First-principles data

crystal & space group & system & functional & remark & result \\
\hline
B-decorated Σ5 (310)[001] symmetric tilt GB in face-centred cubic Cu & - & 1.24 solute atoms per nm² & RPBE & the same calculation in r2SCAN missed its lab check & minimum segregation energy over all sites, relative to the most stable bulk Cu site (negative if bound) -1.30 eV \\
cubic indium(III) arsenide (InAs) & No. 216 & slip by 1/2[1-10] on the (111) plane, in the shuffle set, with 10×10²⁰ free holes per cm³ & HSE06 on r2SCAN geometries & not checked against measurements; the cell has little or no gap & γ_usf, relaxed parallel as well as perpendicular to the slip plane 786 mJ/m² \\
one fluorine atom introduced into the amorphous TaN structure & - & in one cell, at the most stable site, with nearby atoms Ta 2.16, Ta 2.16, N 2.50 Å away, without zero-point energy & PBEsol on rescaled r2SCAN geometries & not checked against measurements; a learned potential made the glass & solution energy E_s per dissolved atom at the energetically preferred site, from F2 gas -4.00 eV \\
bixbyite In2O3 & Ia-3 & interstitial F, in its lowest form at each charge & HSEsol & not checked against measurements & relaxation volume at charge -1, Fermi level at the top of the valence band 6.3 Å^3; relaxation volume in charge state -1 with the Fermi level at the conduction band minimum 0.7 Å^3; biaxial strain coefficient of the formation energy ((001) plane, tensile strain positive) in charge state -1, Fermi energy at the valence-band maximum -71 meV/%; lowest slope of formation energy vs. tensile strain among defect orientations, uniaxial stress along [110], charge -1, Fermi level at the valence band maximum -41 meV/%; formation energy change per unit tensile strain under [110] uniaxial stress, highest value over orientations, q = -1, E_F at the valence band maximum -7 meV/% \\
reaction Ir(MeCp)(chd)* → Ir(cyclo[CH2CHCHCHCHCH])(MeCp)* + H* on Ir(111) precovered with 7.4 O per nm² & - & 1.61 nm² cell, chd: 1,3-cyclohexadiene & r2SCAN+rVV10//rev-vdW-DF2 & the same calculation in rev-vdW-DF2 missed its lab check on clean surfaces' barriers & transition-state energy relative to that on the clean surface, both referenced to the gas phase -0.12 eV \\
cubic AlSc & No. 221 & F_i defect, under 1 bar each of HF and H2, if no compound forms & r2SCAN & not checked against measurements; beyond the dilute limit, so only a formal value & log10 of the fluorine solubility (atoms per host atom) at 100 °C 1.1; log10 of the fluorine solubility (atoms per host atom) at 400 °C -1.1 \\
4H-SiC:Sb (P63mc, [Sb] = 3.0×10²¹ cm⁻³, 6.25% of Si sites) & - & periodic array of neutral dopants, site beside 4 C (quasi-cubic), at the undoped r2SCAN lattice, site symmetry 3m, no spin-orbit coupling & LAK on r2SCAN geometries & the same calculation in HSE06 missed its lab check; another form is close in energy, and other methods may prefer it & calculated band gap change of the undoped host at the same electron concentration in a jellium background -0.080 eV; optical mass of the pristine host at the same free-electron density with compensating jellium 0.517 m_e; unscreened ω_p of the jellium-compensated pristine host at equal electron concentration 2.84 eV \\
H at an interstitial site in amorphous In-Ga-Zn oxide (In:Ga:Zn = 1:1:2 at. ratio) & - & 162-atom sample no. 8, Fermi level at the conduction band minimum, against ½H2 & HISS & a learned potential made the glass; the activation energy is too high, to judge by measurements & E_f + E_m (lowest formation energy, long-range migration barrier), q = +1 0.62 eV \\
amorphous Si3N4 surface with 4.3 NH2 nm⁻² and 4.3 NH nm⁻² & - & RuO4 adsorbed on a full inhibitor layer of CF3COOH (bound by CF3COOH + NH2* → C2O2F3* + NH3; 3.4 per nm²), less one molecule per cell,, 1.16 nm² cell & r2SCAN+rVV10 & one patch of a glass that a learned potential made; the slab has a lower form & shortest adsorbate–surface Ru–N distance (Ru of the adsorbate, N of the surface) 3.16 Å; height of the precursor Ru atom above the topmost heavy atom of the undisturbed layer -1.5 Å; Bader charge of the adsorbate -0.04 e \\
(001) face of silicon (2×1 structure, rest of the surface covered with H) & - & band of the Ge-H stretch of GeH2 bonded to two Si (the lower in wavenumber of 2 such; one mode per cell) at the reacting site before the step Cl* + H* → HCl(g) (with one atom from each of two neighbouring top atoms that aren't dimerised (SiH-Cl and GeH-H); each site atom also has an outer H), 2.4 nm² cell & r2SCAN+rVV10 & not checked against measurements; this method's intensities are noisy on Si and Ge, and weak ones by twofold or more & absolute IR intensity A per cell (E-field perpendicular to the surface) 5.0 km/mol \\
amorphous-phase InGaZnO4 & - & O atom (bonded to 1 In and 2 Ga; 3.15 Å from the defect) at an O vacancy (charge 0; the missing O was bonded to 2 Ga and 1 Zn; nearest metals Ga at 1.6 Å, Ga at 1.6 Å, Zn at 2.0 Å, Zn at 3.8 Å and In at 3.8 Å) & r2SCAN & such values missed their lab check; a learned potential made the glass & ¹⁷O quadrupolar coupling constant C_Q 5.73 MHz; quadrupolar asymmetry 0.48 \\
hydroxylated (-111) surface of monoclinic HfO2 (2.3 terminal OH/nm², 2.3 bridging OH/nm², 2.3 H2O/nm²) & - & O atom (in C2H3O2; bonded to C; accepting 3 H bonds from O) of reacted acetic acid (split into C2H3O2 (on Hf) and H (on O)), coverage 0.76 per nm² & r2SCAN on r2SCAN+rVV10 geometries & other products may be lower & Q_Bader of O (ground state) -1.25 e; Q_Bader of O (final state, incl. core-hole charge) -0.72 e; ΔN_Bader of the adsorbate (core-hole state minus ground state, overestimates charge transfer) 0.19 \\